Task: estimate the HSE06-D3(BJ)//r²SCAN+rVV10 result for the etch step (*N)SiF3 + HF(g) → *NH + SiF4(g) (HF breaking the last Si-N back bond; once the site has reacted with 2 HF) on amorphous Si3N4 substrate covered with NH2 at 4.3 per nm² and NH at 4.3 per nm² (surface Si with pre-reaction bonds to F of 1.57, 1.58 and 1.59 Å and to N of 1.68 Å, of which the 1.68 Å one breaks, lateral cell area 1.16 nm²) (remark: not checked against measurements; one patch of a glass that a learned potential made; one site of one small amorphous model; the reference surface relaxed to a lower form; the surface is metastable, as it has a lower form).
Answer: adsorption energy before reaction (negative if bound) -0.76 eV

Q: What does rev-vdW-DF2//r²SCAN+rVV10 give for the reaction H2O(g) + H* → OH* + H2(g) (exchange with a surface group; the molecule's H atom bonds to the surface group's H atom, and the rest of the molecule stays on the surface) at a surface In atom on otherwise clean InN(10-10) (1.61 nm² cell) (remark: not checked against measurements)?
A: The adsorption energy before reaction (negative if bound) is -0.75 eV, the reaction energy (from the separated reactants to the separated products) is -0.34 eV, the reaction energy (from the separated reactants to the adsorbed products, before desorption) is -0.40 eV and the desorption energy of the gaseous product is 0.07 eV.

Q: What does rev-vdW-DF2//r²SCAN+rVV10 give for the reaction GeH3SiH3(g) → GeH3* + SiH3* (dissociative adsorption) at two bonded surface atoms (bare Ge and bare Ge) on otherwise hydrogen-terminated Ge(110) surface (in-plane supercell area 1.36 nm²) (remark: not checked against measurements)?
A: The adsorption energy before reaction (negative if bound) is -0.38 eV and the reaction energy (from the separated reactants to the product, at the best site found) is -1.57 eV.

Task: estimate the rev-vdW-DF2//r²SCAN+rVV10 result for the etch step (*O)3Si(CH3) + HCl(g) → (*O)3SiCl + CH4(g) (HCl replacing CH3) on (101) surface of α-cristobalite SiO2 with a single-silanol density of 4.9 nm⁻² (A_cell = 1.63 nm²) (remark: not checked against measurements).
Answer: adsorption energy before reaction (negative if bound) -0.44 eV